Computed values

Compound; Space group; Case; Method; Remark; Result
MgRh2; Fd-3m, #227; -; SG4; -; N(E) within ~0.4 eV of EF 1.105 states/eV per atom
MgZn6Ga2; Immm, #71; (010)-oriented surface, 11.1 Å thick film; r2SCAN+D3(BJ); -; WF 4.32 eV
A15 Mo3Ge; Pm-3n; Co substituting for Ge, 25% Co; N12; -; "N(E) within ~0.4 eV of EF 0.727 states/eV per atom; spin polarization P close to the Fermi level -9.45 %; cell spin magnetic moment 0.677 Bohr magnetons; maximum spin magnetic moment on a single atom 0.597 Bohr magnetons"
Ag2ZnSi2; C2/m, #12; -; PET-OMAD-S (machine-learned potential); -; "Voigt–Reuss–Hill shear modulus 24.57 GPa; E_Hill 67.77 GPa; Hill-averaged Poisson ratio 0.379; longitudinal sound speed in the polycrystalline material 4.425 km/s; transverse sound velocity vt of the polycrystalline aggregate 1.953 km/s; Debye temperature derived from elastic moduli 253.4 K"
ε1-copper germanide; -; (100)-oriented surface, 4.2 Å thick film; WC; -; N(E) within ~0.2 eV of EF 0.402 states/eV per atom
BaSr2Ca4; P3m1, #156; neutral Ba monovacancy (VBa), 28-atom supercell; HISS; -; N(E) within ~0.4 eV of EF 1.004 states/eV per atom
TaNbW4Mo2; P-4m2, #115; Zr-for-W substitution (ZrW) (site 1 of 3), with 6.25% zirconium; hybrid DFT (HSE06); -; N(E) within ~0.4 eV of EF 0.397 states/eV per atom
SiTe (silicon monotelluride); R-3m, #166; Al-for-Si substitution (AlSi), 1 out of 14; DFT (LDA); -; N(E) within ~0.4 eV of EF 0.126 states/eV per atom
CuBiO2; Immm, #71; P-for-O substitution (PO), 1 out of 16; SevenNet-0 (machine-learned potential); -; ΔE_sub 3.27 eV
La2NiGa10; I4/mmm, #139; neutral Ga monovacancy (VGa) (site 3 of 4), 26-atom host supercell, chemical potentials taken from the elemental phases; PET-MAD-S 1.6 (machine-learned potential); -; formation energy 0.74 eV
MoAlN2; P3m1, #156; (11-20)-oriented surface, 7.5 Å thick film; DFT (PBEsol); -; surface energy γ 1.39 J m-2
WMo2VSe8; Pmm2, #25; neutral H interstitial defect (H_i), 24-atom supercell; hybrid DFT (HSE06); -; N(E) within ~0.4 eV of EF 0.170 states/eV per atom
HfCoAl2; -; (001) thin film, ca. 13 Å thick, in the ordered crystal's own setting; HISS; -; N(E) within ~0.2 eV of EF 0.193 states/eV per atom
Ba5Ca; P-62m; (10-10) surface, 19.1 Å film; hybrid DFT (HSE06); doubtful: the cells may differ in a second way, such as a distortion that only some of them made, so their differences needn't come from the stated change; WF 2.30 eV
Ba3Ag2Sn2; C2/m; -; r2SCAN+SOC; doubtful: it includes the strain energy of another functional's geometry; formation energy -0.56 eV atom⁻¹
Ba2Sc2Sb2P; I4/mmm, #139; (100)-oriented surface, 9.8 Å thick film; DFT (r2SCAN); -; WF 2.45 eV
GeS2 (germanium disulfide); P4_2/nmc, #137; Br-for-S substitution (BrS), 1 out of 16; r2SCAN+D3(BJ); doubtful; c-axis lattice parameter 11.13 Å
SrH12O6Cl2; P321, #150; Br-for-Cl substitution (BrCl), 1 out of 4; hybrid DFT (HSE06); -; ΔE_sub 0.38 eV
K2S3 (potassium trisulfide); Cmc2_1, #36; (100)-oriented surface, 3.6 Å thick film; DFT (PBEsol); -; computed bandgap 1.91 eV
GeSi3; P-4m2; -; hybrid DFT (HSE06); -; computed direct band gap 1.170 eV
KBiO2; C2/c, #15; -; hybrid DFT (HSE06); -; computed bandgap 2.87 eV
RbPbSbCl6; P312; neutral O interstitial, 27-atom cell, from the pure elements; PBEsol+D3(BJ); doubtful: it includes the strain energy of another functional's geometry; formation energy 0.66 eV
ordered Sr0.5Ca0.5O; P4/mmm, #123; (110)-oriented surface, 22.3 Å thick film; DFT (r2SCAN); doubtful: two programs disagree under PBEsol; conduction band minimum below the vacuum level 0.74 eV
CoFCl; P2_1/m, #11; two-dimensional crystal, 2 layers thick; rVV10; -; E_vac − E_VBM 6.37 eV
RbKMnF6; F-43m, #216; (110)-oriented surface, 11.8 Å thick film; DFT (PBEsol); -; net spin moment 0.33 Bohr magnetons per atom
Ca5Ag; C2/m; neutral Ag interstitial, 36-atom cell, Ag-rich; r2SCAN+SOC; doubtful: it includes the strain energy of another functional's geometry; formation energy -0.35 eV
BaRh2GaAs; I4mm, #107; (100)-oriented surface, 4.2 Å thick film; MVS; -; WF 4.47 eV
BaScAu; P4/nmm, #129; Hf-for-Sc substitution (HfSc), 1 out of 8; r2SCAN+SOC; -; ΔE_sub 0.66 eV
Sc3Se; -; (001) thin film, thickness ≈ 8 Å; PBEsol+SOC; -; N(E) within ~0.2 eV of EF 1.249 states/eV per atom
CsK4CuBi2; R-3m, #166; -; hybrid DFT (HSE06); -; formation energy -0.38 eV atom⁻¹
cubic CaSiO3 perovskite; Pm-3m; Lu substituting for Ca, 1 in 8; SevenNet-l3i5 (machine-learned potential); -; ΔE_sub -0.06 eV
Mg2GeSe4; I-42m, #121; (101)-oriented surface, 15.7 Å thick film; WC; -; conduction band minimum below the vacuum level 4.24 eV